Calculated properties

The point defect Al$_{Si}$ in trigonal Hf$_2$ZrSiC$_4$ [P3m1] (1 in 4) was studied in r²SCAN (remark: doubtful: the moment doesn't fit the electron count, so bands are partly filled on this k-mesh), where its net spin magnetisation per cell equals 0.860 μ_B and its highest spin magnetic moment among all atomic sites equals 0.195 μ_B.
The neutral point defect Vac$_{Zn}$ (site 1 of 2) in tetragonal ordered Hg$_{0.2}$Zn$_{0.8}$Te [I$\bar{4}$m2] (30-atom cell) was studied in PBEsol (remark: doubtful), where its net spin magnetisation per cell equals 0.304 μ_B and its highest spin magnetic moment among all atomic sites equals 0.027 μ_B.
The neutral point defect Vac$_{Ga}$ (site 3 of 4) in rhombohedral InGa$_4$Al$_2$As$_7$ [R3m] (42-atom cell) was studied in PBEsol (remark: doubtful), where its net spin magnetisation per cell equals 0.162 μ_B and its highest spin magnetic moment among all atomic sites equals 0.017 μ_B.
Within r²SCAN, triclinic LuGaB$_2$O$_5$N [P1] (far pair) is found to have a net spin magnetisation per cell of 2 μ_B, a highest spin magnetic moment among all atomic sites of 0.506 μ_B and a pair interaction energy (negative = attractive) of -0.017 eV.
Within r2SCAN+rVV10, Fe substituting for Mn in BaMnF4 [Cmc21] (1 in 4) (remark: not the ground state) is found to have a net spin magnetisation per cell of 19 μ_B and a highest spin magnetic moment among all atomic sites of 4.390 μ_B.
Within r²SCAN, the neutral point defect H$_{i}$ in monoclinic HfTi$_2$GeO$_8$ [Pm] (24-atom cell) (remark: doubtful) is found to have a net spin magnetisation per cell of 1 μ_B and a highest spin magnetic moment among all atomic sites of 0.301 μ_B.
Sb substituting for Te in Mg2Cd2S3Te [P3m1] (1 in 4) was studied in PBEsol (remark: doubtful: the moment doesn't fit the electron count, so bands are partly filled on this k-mesh), where its net spin magnetisation per cell equals 0.556 μ_B and its highest spin magnetic moment among all atomic sites equals 0.145 μ_B.
The point defect Hf$_{Ca}$ in grossite CaAl$_4$O$_7$ (1 in 4) was studied in r2SCAN+SOC (remark: doubtful: the moment doesn't fit the electron count, so bands are partly filled on this k-mesh), where its net spin magnetisation per cell equals 0.866 μ_B, its highest spin magnetic moment among all atomic sites equals 0.633 μ_B and its maximum absolute local orbital moment equals 0.013 μ_B.
Within HSEsol, the neutral point defect Vac$_{Sr}$ in monoclinic SrCuMnSe$_3$ [P2$_1$/m] (24-atom cell) is found to have a net spin magnetisation per cell of 14.04 μ_B and a highest spin magnetic moment among all atomic sites of 4.268 μ_B.
The point defect Pd$_{Al}$ in tetragonal RuAl$_2$ [I4/mmm] (25% Pd) was studied in r²SCAN (remark: doubtful), where its net spin magnetisation per cell equals 0.244 μ_B and its highest spin magnetic moment among all atomic sites equals 0.107 μ_B.
Within PBEsol, the point defect Se$_{Br}$ in cubic ordered CsCl$_{0.75}$Br$_{0.25}$ [Pm$\bar{3}$m] (1 in 4) is found to have a net spin magnetisation per cell of 1 μ_B and a highest spin magnetic moment among all atomic sites of 0.796 μ_B.
Within LDA, Ag substituting for Zn in ZnGeO3 [Pnma] (1 in 8) is found to have a net spin magnetisation per cell of 1 μ_B and a highest spin magnetic moment among all atomic sites of 0.422 μ_B.
Within r²SCAN, the point defect Si$_{Al}$ (site 4 of 4) in rhombohedral Ga$_4$Al$_4$P$_7$As [R3m] (1 in 12) (remark: doubtful) is found to have a net spin magnetisation per cell of 0.152 μ_B and a highest spin magnetic moment among all atomic sites of 0.021 μ_B.
The point defect Hf$_{Ti}$ (13-fold site) in tetragonal Ti$_4$Rh$_3$Co [P4/mmm] (1 in 16) was studied in r2SCAN+rVV10 (remark: doubtful), where its net spin magnetisation per cell equals 4.222 μ_B.
The neutral point defect Vac$_{Cs}$ (10-fold site) in tetragonal Cs$_3$CdCl$_5$ [I4/mcm] (36-atom cell) was studied in r2SCAN+D3(BJ)-ATM, where its net spin magnetisation per cell equals 1 μ_B and its highest spin magnetic moment among all atomic sites equals 0.216 μ_B.
The point defect Fe$_{Rh}$ in cubic TiIr$_6$Rh [Fm$\bar{3}$m] (1 in 4) was studied in PBEsol (remark: doubtful), where its net spin magnetisation per cell equals 1.399 μ_B.